Ba$_{4}$Ag$_{3}$Ga (space group Pmm2) by r²SCAN → L* 76, color coordinate a* 2, color parameter b* 13, chroma in the CIE L*a*b* colour space 13
PtAu$_{2}$ (space group R-3m) by r²SCAN → L* 83, color coordinate a* 0.00, color parameter b* 6, chroma in the CIE L*a*b* colour space 6
Y5Co2B6 (space group R-3m) by r²SCAN → L* 76, color coordinate a* -1, color parameter b* -3, chroma in the CIE L*a*b* colour space 3
Sr$_{2}$Pd$_{3}$GaSi$_{4}$ (space group P-4m2) by r²SCAN → L* 77, color coordinate a* 1, color parameter b* 2, chroma in the CIE L*a*b* colour space 2
La$_{3}$PtIn (space group C2/m) by r²SCAN → L* 80, color coordinate a* 0.00, color parameter b* 7, chroma in the CIE L*a*b* colour space 7
Ca$_{7}$Sb$_{3}$N$_{2}$ (space group Cmmm) by r²SCAN → L* 57, color coordinate a* -1, color parameter b* -10, chroma in the CIE L*a*b* colour space 10
Mo$_{5}$N$_{6}$ (space group P6$_{3}$/mcm) by r²SCAN → L* 74, color coordinate a* 3, color parameter b* 8, chroma in the CIE L*a*b* colour space 9
Sc$_{2}$Rh$_{5}$SiB$_{2}$ (space group P4/mbm) by r²SCAN → L* 75, color coordinate a* -4, color parameter b* 4, chroma in the CIE L*a*b* colour space 6
LaCo$_{3}$Zn$_{2}$ (space group P6/mmm) by r²SCAN → L* 78, color coordinate a* -1, color parameter b* 1, chroma in the CIE L*a*b* colour space 1
Cu$_{8}$Ge (space group I4/mmm) by r²SCAN → L* 86, color coordinate a* 6, color parameter b* 11, chroma in the CIE L*a*b* colour space 12
ScPt$_{5}$ (space group P-62m) by r²SCAN → L* 81, color coordinate a* 3, color parameter b* 5, chroma in the CIE L*a*b* colour space 6
BaSr$_{3}$Cu (space group Pm-3m) by r²SCAN → L* 85, color coordinate a* -6, color parameter b* 20, chroma in the CIE L*a*b* colour space 20
ScHfNiRu (space group F-43m) by r²SCAN → L* 71, color coordinate a* 2, color parameter b* 2, chroma in the CIE L*a*b* colour space 3
Fe$_{5}$Co$_{4}$ (space group I4/mmm) by r²SCAN → L* 77, color coordinate a* 1, color parameter b* 2, chroma in the CIE L*a*b* colour space 2
Cs2TlF6 (space group Fm-3m) by r²SCAN → L* 61, color coordinate a* -36, color parameter b* 4, chroma in the CIE L*a*b* colour space 36
Au$_{2}$Al (space group Cmc2$_{1}$) by r²SCAN → L* 89, color coordinate a* -1, color parameter b* 1, chroma in the CIE L*a*b* colour space 1